Simulation summary

monoclinic HfO2 (space group P21/c), Al on Hf's site next to In on Hf's site, charge -1, spin 1/2, about C1 symmetry, nucleus: O with 1 Al at 1.87 Å and 1 Hf at 2.13 Å, with the most spin; DD-PBE0 on HSE06 geometries (remark: this charge is never the stable one); isotropic part of the ¹⁷O hyperfine tensor: -51.0 MHz; anisotropic part b of the ¹⁷O hyperfine interaction (A∥ = a_iso + 2b): -93.0 MHz; nuclear quadrupole coupling constant of ¹⁷O: -10.3 MHz; spin density integrated over the atom's Voronoi cell: 0.591 electrons
α-Al2O3 (space group R-3c), interstitial Rh, charge 0, spin 1/2, about C1 symmetry, nucleus: O with 4 Al at 1.91 to 2.06 Å and 1 Rh at 2.26 Å, 2.26 Å from the atom with the most spin; DD-PBE0 on HSE06 geometries; isotropic part of the ¹⁷O hyperfine tensor: -58.2 MHz; anisotropic part b of the ¹⁷O hyperfine interaction (A∥ = a_iso + 2b): -8.87 MHz; nuclear quadrupole coupling constant of ¹⁷O: 2.14 MHz; spin density integrated over the atom's Voronoi cell: 0.056 electrons
monoclinic ZrO₂, hafnium atom occupying a zirconium lattice site adjacent to an oxygen interstitial, charge -1, spin 1/2, about C1 symmetry, nucleus: O with 3 Zr at 2.05 to 2.16 Å, 2.51 Å from the atom with the most spin; DD-PBE0 on HSE06 geometries (remark: this charge is never the stable one); isotropic part of the ¹⁷O hyperfine tensor: -8.19 MHz; anisotropic part b of the ¹⁷O hyperfine interaction (A∥ = a_iso + 2b): -6.11 MHz; spin density integrated over the atom's Voronoi cell: 0.034 electrons
HfZrO4 (space group Pc), Au on Hf's site, polar orthorhombic phase, Hf and Zr in alternate (001) planes, charge -2, spin 1/2, about C1 symmetry, nucleus: O with 1 Zr at 2.07 Å, 1 Hf at 2.08 Å and 1 Au at 2.09 Å, 2.09 Å from the atom with the most spin; PBEsol on HSE06 geometries; isotropic part of the ¹⁷O hyperfine tensor: -55.1 MHz; anisotropic part b of the ¹⁷O hyperfine interaction (A∥ = a_iso + 2b): -16.5 MHz; nuclear quadrupole coupling constant of ¹⁷O: -4.56 MHz; spin density integrated over the atom's Voronoi cell: 0.107 electrons